Formula  Theory  Remark  Result
CdSnP2 (100) [I-42d] with a MgGeAs2 (001) [I-42d] overlayer, coincidence cell 3  r2SCAN+rVV10 with HSE06 band edges  not checked against measurements  valence offset (film less substrate) 0.21 eV; conduction offset (film less substrate) 0.53 eV
a-Al2O3–MgMn interface  DFT (r2SCAN)  a learned potential made the glass  work function of the parted electrode 3.385 eV; unrelaxed work of separation 1.405 J/m²
InAs (110) [F-43m] with a Si3N4 (11-20) [P6_3/m] overlayer  r2SCAN+rVV10 with HSE06 band edges  -  valence offset (film less substrate) -2.57 eV; conduction offset (film less substrate) 2.93 eV
Pb (001) on TiAl-terminated Ti3AlN (111)  r2SCAN+rVV10  -  work of separation 2.07 J/m²; work of adhesion (at most twice the metal's surface energy) 0.93 J/m²; contact angle 0 degrees; spacing 2.37 Å
interface of InP with In0.4375Al0.0625Ga0.5P0.625Sb0.375 on InP(001)  HSE06 with spin–orbit coupling  -  electron barrier from the first layer into the second 0.272 eV; hole barrier from the first layer into the second -0.561 eV; theoretical first layer's gap 1.384 eV; theoretical second layer's gap 1.096 eV
film of Nb3Al2C (110) [P4_132] on AlInP2 (100) [P-4m2] [zincblende (110)]  r2SCAN+rVV10  -  shortest distance across 2.39 Å; interface dipole -0.38 eV
film of YH2 (111) [Fm-3m] on BaPdS2 (110) [Cmcm]  r2SCAN+rVV10  this method failed a lab check: work of separation  work of separation 1.39 J/m²
ZrSeS on MoTe2  HSE06 with r2SCAN's spin-orbit shift  -  theoretical lower sheet's gap 1.367 eV; theoretical upper sheet's gap 1.376 eV
amorphous SiO2/largely crystalline HfO2 with an oxide layer of 75% Nb and 25% Mo  r2SCAN with HSE06's opening  a learned potential made the glass  theoretical slab gap 3.637 eV
YGa on a diamond (110) substrate  r2SCAN with HSE06 band edges  this method failed its lab check  electron barrier 4.44 eV; hole barrier 0.86 eV
LaAsTe (001) [Pnma] with an AlInP2 (112) [P-4m2] [zincblende (110)] overlayer  r2SCAN+rVV10 with HSE06 band edges  -  valence offset (film less substrate) -0.98 eV; conduction offset (film less substrate) 0.75 eV
Mg3Ni on amorphous Al2O3  r2SCAN with HSE06 band edges  a learned potential made the glass; doubtful  hole barrier 5.036 eV
film of Co2MnSi (110) [Fm-3m] on Ga2AsP (100) [P-4m2] [zincblende (110)]  r2SCAN+rVV10  this method failed a lab check: work of separation  work of separation 2.56 J/m²
Cu (111) on BiOCl (001)  r2SCAN+rVV10 with HSE06 band edges  -  electron barrier 0.01 eV
ML α-In2Se3 (tetrahedral In down) on a graphite electrode  r2SCAN+rVV10  -  unrelaxed work of separation 0.272 J/m²; spacing 3.458 Å; work function of the contact 4.280 eV; change of vacuum level on adding the sheet 1.576 eV
amorphous Hf0.5Nb0.5O1.64N0.41 on GaN  dielectric-dependent PBE0  a learned potential made the glass  theoretical insulator gap 3.782 eV